Calculated properties

compound, symmetry, system, lab value, functional, remark, result
Mo₄RuSi₃, I4/mcm, (411) face, -, r2SCAN, -, surface formation energy 2.44 J m⁻²
Ba₃Ga₂Ge₄, P-62m, -, -, r2SCAN, -, "ω_log (r2SCAN) 11.4 meV; clean-limit London penetration depth (r2SCAN) 83 nm; ξ0 (clean limit, r2SCAN) 584 nm; r2SCAN product λ⟨ω²⟩ of EPC constant and mean square phonon frequency 86 meV²"
Ti₅O₃N₄, C2/m, -, -, PBEsol, -, bulk modulus 214 GPa
HfCuSi, Pnma, -, -, "Meep, on r2SCAN", -, dense-line contrast of the mask 94.8 %; reticle-induced offset in best focus between two pitches 6.4 nm
MgSiAs₂, P-42c, "wavelength: 850, thickness: 600, diameter: 5, bias: 1.2, gap: HSE06, bands: hse06", -, "HSE06, with r2SCAN's spin-orbit correction", -, calculated photodiode Eg 0.99 eV
GdLuO₃, C2, -, -, Boltzmann equation in r2SCAN, without scattering by spins, "max/min LTC anisotropy at room temperature (DFT-r2SCAN + BTE) 1.10; smallest principal value of the lattice thermal conductivity tensor at room temperature from the Boltzmann transport equation with r²SCAN 9.38 W/m-K; κl,avg at room temperature (r²SCAN) 9.7 W/m-K"
Sr₂GaGeO₆, Fm-3m, (210) face, -, r2SCAN+rVV10, -, surface formation energy 1.23 J m⁻²
ordered Mg₀.₇₅Zn₀.₂₅O, Cm, -, -, r2SCAN+rVV10, -, cell volume per atom 11.7 Å³/atom
PbGa₂Al₃TaO₁₁, P6₃mc, (10-10) face, -, r2SCAN, -, surface formation energy 1.46 J m⁻²
Rb₂BaHf₄Ge₃O₁₆, Cm, -, -, r2SCANh, -, calculated minimum direct band gap 4.84 eV; theoretical density 4.64 g/cc; signed distance to the hull of all other phases (positive above) 97 meV/atom
Hg₂Cd₂ZnTe₅, I-4m2, -, -, strained cells' stresses (r2SCAN+rVV10), -, longitudinal elastic constant cl (input to AMSET) 65 GPa
NiGeTe, Pbca, -, -, r2SCAN, -, magnetic moment per atom 0.00 μB per atom
NaCl-type HfC, -, -, "formation enthalpy = -209.7 kJ/mol, or -1.087 eV/atom (fcc)", r2SCAN+rVV10, -, enthalpy of formation -1.12 eV/atom
K₆Mg₃As₄S₁₃, R3c, temperature: 300, -, "Boltzmann equation in PET-MAD, on a structure that the potential relaxed and DFT didn't", -, "off-diagonal fraction κOD/κL at room temperature (phonon Boltzmann transport, MLFF) 67.39 %; four-phonon scattering fraction for heat-carrying phonons at room temperature (BTE, MLIP) 23.0 %; Λ50 at room temperature (phonon BTE, MLIP) 8.0 nm; κL along a at room temperature (MLIP, BTE) 0.32 W/m-K; phononic thermal conductivity κph parallel to the crystallographic b axis at room temperature from the BTE with a machine learning potential (MLP) 0.32 W/m-K; phonon thermal conductivity along the c axis at room temperature from the BTE with an ML potential 0.36 W/m-K"
CuHg₃GaTe₅, C222₁, temperature: 300, -, Boltzmann equation in r2SCAN+rVV10, without scattering by electrons, "lattice thermal conductivity (κxx + κyy + κzz)/3 at room temperature (r2SCAN, BTE) 0.65 W/m-K; smallest principal value of the lattice thermal conductivity tensor at room temperature from the Boltzmann transport equation with r²SCAN 0.39 W/m-K; max/min LTC anisotropy at room temperature (DFT-r2SCAN + BTE) 2.12"
ordered W₀.₅Mo₀.₅Te₂, Cm, (111) face, -, r2SCAN, may be polar, surface formation energy 0.43 J m⁻²